DFT results

| Compound | Case | Method | Remark | Result |
|---|---|---|---|---|
| interstitial O near the interface of amorphous HfO2 on amorphous InGaZn4O7 | 0.5 Å into the amorphous InGaZn4O7 from interface 1, bonded to 2 O at charge +2, bonded to 2 Hf + 1 Zn at charge -2 | TASK | one site in one model; one charge is only metastable; the glass itself may hold the carrier; the defect moves or rebonds away from this site; its depth differs with its charge; the same calculation in HSE06 missed its lab check | (+1/0) charge transition level above the VBM of amorphous InGaZn4O7 -0.28 eV |
| N replacing O, plus added H, near the interface of an amorphous Al2O3 layer on amorphous InGaZn4O7 | at a depth of 6.4 Å in amorphous InGaZn4O7 from interface 1 | TASK | one site in one model; the glass itself may hold the carrier; includes a wider rearrangement of the stack; the same calculation in HSE06 missed its lab check | (+5/+3) charge transition level above the VBM of amorphous InGaZn4O7 0.04 eV; (+3/0) charge transition level above the VBM of amorphous InGaZn4O7 0.22 eV |